Simulation summary

Task: estimate the r2SCAN+rVV10 result for La2KTe3(0001) (P-3m1, #164).
Answer: WF 1.0 eV

Q: What does r²SCAN give for AlFe(010) (P2_1/m, #11)?
A: The WF is 4.6 eV.

Task: estimate the r2SCAN+rVV10 result for Nb2SnInS4(0001) (P-3m1, #164).
Answer: WF 6.1 eV

Q: What does r2SCAN+rVV10 give for BiPd5S2(001) (I4/mmm, #139)?
A: The WF is 5.3 eV.

Task: estimate the r²SCAN result for the (100) surface of LuCoC2 (Amm2) (no spin).
Answer: WF 2.3 eV

Q: What does GGA-PBEsol give for the (01-18) surface of Zr2Cd3 (R-3m)?
A: The WF is 4.1 eV.

Task: estimate the r²SCAN result for the (0001) surface of KSi2 (P-3m1).
Answer: WF 1.7 eV

Task: estimate the r²SCAN result for the (010) surface of Co3Si (Cmcm).
Answer: WF 4.7 eV

Q: What does GGA-PBEsol give for PbPtPdMg(010) (Cmcm, #63)?
A: The WF is 4.2 eV.

Q: What does r²SCAN give for the (203) surface of V32N3 (P2/m)?
A: The WF is 3.7 eV.

Task: estimate the GGA-PBEsol result for Al12Cd4Mg13(100) (I-43m, #217).
Answer: WF 4.1 eV

Task: estimate the r²SCAN result for Hf4Y4N9(103) (Immm, #71).
Answer: WF 2.0 eV

Task: estimate the r2SCAN+rVV10 result for Th6SrNa6F30(0001) (R-3, #148).
Answer: WF 2.1 eV

Task: estimate the GGA-PBEsol result for the (120) surface of HfZr2Ge (P42/n).
Answer: WF 3.8 eV

Task: estimate the r2SCAN+rVV10 result for Cu2Sc6O(001) (P2_1/c, #14).
Answer: WF 3.3 eV

Q: What does r²SCAN give for the (10-1) surface of HfZr4N6 (C2/m)?
A: The WF is 2.6 eV.

Q: What does r²SCAN give for MoTbSi(001) (Pmmn, #59)?
A: The WF is 2.7 eV.

Task: estimate the r²SCAN result for TaGe(210) (P2_13, #198).
Answer: WF 4.6 eV

Task: estimate the r²SCAN result for GaMn2B2(111) (Cmmm, #65).
Answer: WF 4.7 eV

Task: estimate the r²SCAN result for Fe3B2(301) (P4/mbm, #127).
Answer: WF 4.8 eV

Q: What does r²SCAN give for CuNi6Ge(110) (Fm-3m, #225)?
A: The WF is 4.5 eV.

Task: estimate the r²SCAN result for Ti2SbN(010) (Cmcm, #63).
Answer: WF 4.3 eV

Task: estimate the r²SCAN result for RuW3Hf2(0001) (R-3m, #166).
Answer: WF 3.3 eV

Q: What does r²SCAN give for Al2Os2FeTi(01-12) (P-3m1, #164)?
A: The WF is 4.8 eV.